DFT results

crystal, case, functional, remark, result
adlayer of Cp on Si-terminated C49-TiSi2(021) (axes a < c < b), lateral cell area: 1.36 nm², r2SCAN+rVV10//rev-vdW-DF2, not checked against measurements; the surface itself rearranges, "mean formation energy per adsorbate (3.7 per nm², against CH4(g) and H2(g)) 6.25 eV"
an adlayer of atomic H on Ni/Si-terminated NiSi(111), 1.16 nm² cell, rev-vdW-DF2, not checked against measurements; the surface itself rearranges, "mean formation energy per adsorbate (10.4 per nm², against H2(g)) -0.22 eV; mean formation energy per adsorbate (23.3 per nm², against H2(g)) 0.08 eV"
an adlayer of atomic Cl on Rh(211), 1.07 nm² cell, r2SCAN+rVV10//rev-vdW-DF2, the slab's lower magnetic state isn't used, "mean formation energy per adsorbate (0.9 per nm², against Cl2(g)) -2.74 eV; mean formation energy per adsorbate (3.7 per nm², against Cl2(g)) -2.59 eV; mean formation energy per adsorbate (5.6 per nm², against Cl2(g)) -2.46 eV; mean formation energy per adsorbate (7.5 per nm², against Cl2(g)) -2.32 eV; mean formation energy per adsorbate (9.4 per nm², against Cl2(g)) -2.06 eV"
layer of adsorbed C5H7O2 on a Cu(111) slab, "1.41 nm² cell, acac: acetylacetonate", optB88-vdW//rev-vdW-DF2, not checked against measurements, "mean formation energy per adsorbate (5.0 per nm², against CH4(g), H2O(g) and H2(g)) 5.21 eV"
Me-amd adlayer on Co(0001), "0.85 nm² cell, Me-amd: N,N'-dimethylacetamidinate", optB88-vdW//rev-vdW-DF2, "not checked against measurements; a forced packing, past saturation", "mean formation energy per adsorbate (4.7 per nm², against CH4(g), NH3(g) and H2(g)) 4.25 eV"
N(CH3)2 overlayer on CsCl-structured RuSi(110) with both Ru and Si exposed, lateral cell area: 0.97 nm², RPBE//rev-vdW-DF2, not checked against measurements, "mean formation energy per adsorbate (1.0 per nm², against CH4(g), NH3(g) and H2(g)) 2.69 eV; mean formation energy per adsorbate (2.1 per nm², against CH4(g), NH3(g) and H2(g)) 2.69 eV; mean formation energy per adsorbate (3.1 per nm², against CH4(g), NH3(g) and H2(g)) 2.85 eV; mean formation energy per adsorbate (4.1 per nm², against CH4(g), NH3(g) and H2(g)) 2.90 eV; mean formation energy per adsorbate (5.1 per nm², against CH4(g), NH3(g) and H2(g)) 3.12 eV"
layer of Mo(ads) on Si-terminated hex-MoSi2(10-11), lateral cell area: 1.07 nm², optB88-vdW//rev-vdW-DF2, "not checked against measurements; the surface itself rearranges; at best metastable in rev-vdW-DF2; may be far too high, as forms that rebuild the surface were set aside", "mean formation energy per adsorbate (19.7 per nm², against Mo(s)) 0.62 eV"
Al(CH3) adsorbed on Mo(111), lateral cell area: 1.2 nm², r2SCAN+rVV10//rev-vdW-DF2, not checked against measurements; at best metastable in rev-vdW-DF2, "mean formation energy per adsorbate (11.6 per nm², against Al(s), CH4(g) and H2(g)) -0.52 eV; mean formation energy per adsorbate (12.5 per nm², against Al(s), CH4(g) and H2(g)) -0.41 eV"
an adlayer of NH on Pt(111), 1.29 nm² cell, optB88-vdW//rev-vdW-DF2, the surface itself rearranges; at best metastable in rev-vdW-DF2; lies above a mixture of thinner and denser layers in rev-vdW-DF2, "mean formation energy per adsorbate (12.4 per nm², against NH3(g) and H2(g)) 1.48 eV"
C2H5 adsorbed on Ni(111), lateral cell area: 0.85 nm², rev-vdW-DF2, not checked against measurements, "mean formation energy per adsorbate (1.2 per nm², against CH4(g) and H2(g)) 1.07 eV; mean formation energy per adsorbate (2.4 per nm², against CH4(g) and H2(g)) 1.09 eV; mean formation energy per adsorbate (3.5 per nm², against CH4(g) and H2(g)) 1.11 eV; mean formation energy per adsorbate (4.7 per nm², against CH4(g) and H2(g)) 1.13 eV; mean formation energy per adsorbate (5.9 per nm², against CH4(g) and H2(g)) 1.27 eV; mean formation energy per adsorbate (7.1 per nm², against CH4(g) and H2(g)) 1.38 eV"
an adlayer of OH on Si/Ti-terminated Ti5Si3(0001), 1.44 nm² cell, rev-vdW-DF2, not checked against measurements; the surface itself rearranges; the program warned about an electronic state, "mean formation energy per adsorbate (10.4 per nm², against H2O(g) and H2(g)) -1.22 eV; mean formation energy per adsorbate (14.6 per nm², against H2O(g) and H2(g)) -1.05 eV"
layer of adsorbed NH on aluminum-terminated RuAl (100), lateral cell area: 1.07 nm², r2SCAN+rVV10//rev-vdW-DF2, not checked against measurements, "mean formation energy per adsorbate (0.9 per nm², against NH3(g) and H2(g)) -0.13 eV; mean formation energy per adsorbate (3.7 per nm², against NH3(g) and H2(g)) -0.40 eV; mean formation energy per adsorbate (5.6 per nm², against NH3(g) and H2(g)) -0.41 eV; mean formation energy per adsorbate (7.4 per nm², against NH3(g) and H2(g)) -0.38 eV; mean formation energy per adsorbate (9.3 per nm², against NH3(g) and H2(g)) -0.37 eV; mean formation energy per adsorbate (11.2 per nm², against NH3(g) and H2(g)) -0.39 eV"
SiCl adsorbed on Ru(0001), lateral cell area: 1.02 nm², rev-vdW-DF2, -, "mean formation energy per adsorbate (1.0 per nm², against SiH4(g), HCl(g) and H2(g)) -2.64 eV; mean formation energy per adsorbate (3.9 per nm², against SiH4(g), HCl(g) and H2(g)) -2.72 eV; mean formation energy per adsorbate (5.9 per nm², against SiH4(g), HCl(g) and H2(g)) -2.71 eV; mean formation energy per adsorbate (7.9 per nm², against SiH4(g), HCl(g) and H2(g)) -2.70 eV; mean formation energy per adsorbate (8.8 per nm², against SiH4(g), HCl(g) and H2(g)) -2.57 eV; mean formation energy per adsorbate (9.8 per nm², against SiH4(g), HCl(g) and H2(g)) -2.45 eV"
an adlayer of Cp on Al-terminated Al3Ta(110), 1.4 nm² cell, optB88-vdW//rev-vdW-DF2, not checked against measurements, "mean formation energy per adsorbate (0.7 per nm², against CH4(g) and H2(g)) 4.84 eV; mean formation energy per adsorbate (1.4 per nm², against CH4(g) and H2(g)) 4.85 eV; mean formation energy per adsorbate (2.2 per nm², against CH4(g) and H2(g)) 4.91 eV; mean formation energy per adsorbate (2.9 per nm², against CH4(g) and H2(g)) 5.04 eV; mean formation energy per adsorbate (3.6 per nm², against CH4(g) and H2(g)) 5.17 eV; mean formation energy per adsorbate (4.3 per nm², against CH4(g) and H2(g)) 5.37 eV"
NH2 adsorbed on Co/Si-terminated CoSi2(110), lateral cell area: 1.21 nm², r2SCAN+rVV10//rev-vdW-DF2, not checked against measurements; the surface itself rearranges; at best metastable in rev-vdW-DF2, "mean formation energy per adsorbate (14.0 per nm², against NH3(g) and H2(g)) -0.32 eV"
adlayer of NiCp on Si-terminated NiSi2(111), lateral cell area: 1.54 nm², r2SCAN+rVV10//rev-vdW-DF2, not checked against measurements, "mean formation energy per adsorbate (0.7 per nm², against Ni(s), CH4(g) and H2(g)) 5.22 eV; mean formation energy per adsorbate (1.3 per nm², against Ni(s), CH4(g) and H2(g)) 5.18 eV; mean formation energy per adsorbate (2.0 per nm², against Ni(s), CH4(g) and H2(g)) 5.21 eV; mean formation energy per adsorbate (2.6 per nm², against Ni(s), CH4(g) and H2(g)) 5.19 eV; mean formation energy per adsorbate (3.9 per nm², against Ni(s), CH4(g) and H2(g)) 5.93 eV"
an adlayer of BH on W(110), 1.14 nm² cell, optB88-vdW//rev-vdW-DF2, -, "mean formation energy per adsorbate (0.9 per nm², against BH3(g) and H2(g)) -1.80 eV; mean formation energy per adsorbate (5.3 per nm², against BH3(g) and H2(g)) -1.97 eV; mean formation energy per adsorbate (7.9 per nm², against BH3(g) and H2(g)) -1.91 eV; mean formation energy per adsorbate (14.1 per nm², against BH3(g) and H2(g)) -1.84 eV; mean formation energy per adsorbate (16.7 per nm², against BH3(g) and H2(g)) -1.71 eV; mean formation energy per adsorbate (19.3 per nm², against BH3(g) and H2(g)) -1.57 eV"
atomic Ti adlayer on Al-terminated Al3Ti(110), lateral cell area: 1.4 nm², RPBE//rev-vdW-DF2, not checked against measurements; lies above a mixture of thinner and denser layers in rev-vdW-DF2, "mean formation energy per adsorbate (5.7 per nm², against Ti(s)) 0.40 eV; mean formation energy per adsorbate (8.6 per nm², against Ti(s)) 0.31 eV"
"adsorbed layer of CN on Si-terminated MnP-type RhSi(011), indexed with b < a < c", lateral cell area: 1.58 nm², r2SCAN+rVV10//rev-vdW-DF2, not checked against measurements, "mean formation energy per adsorbate (0.6 per nm², against CH4(g), NH3(g) and H2(g)) 2.78 eV; mean formation energy per adsorbate (2.5 per nm², against CH4(g), NH3(g) and H2(g)) 2.87 eV; mean formation energy per adsorbate (5.1 per nm², against CH4(g), NH3(g) and H2(g)) 2.91 eV; mean formation energy per adsorbate (10.1 per nm², against CH4(g), NH3(g) and H2(g)) 3.12 eV"
SiH adsorbed on Si-terminated tetragonal WSi2(112), lateral cell area: 1.24 nm², rev-vdW-DF2, "not checked against measurements; the surface itself rearranges; lies above a mixture of thinner and denser layers in rev-vdW-DF2; may be far too high, as forms that rebuild the surface were set aside", "mean formation energy per adsorbate (7.2 per nm², against SiH4(g) and H2(g)) -0.29 eV"
an adlayer of CH3O on Si-terminated TaSi2(10-12), 1.53 nm² cell, RPBE//rev-vdW-DF2, not checked against measurements; the surface itself rearranges, "mean formation energy per adsorbate (9.2 per nm², against CH4(g), H2O(g) and H2(g)) 1.15 eV"
atomic phosphorus adsorbed as a layer on Al-terminated θ-CuAl2(001), lateral cell area: 1.46 nm², optB88-vdW//rev-vdW-DF2, "not checked against measurements; the surface itself rearranges; may be far too high, as forms that rebuild the surface were set aside", "mean formation energy per adsorbate (10.9 per nm², against PH3(g) and H2(g)) -0.66 eV; mean formation energy per adsorbate (13.7 per nm², against PH3(g) and H2(g)) -0.44 eV"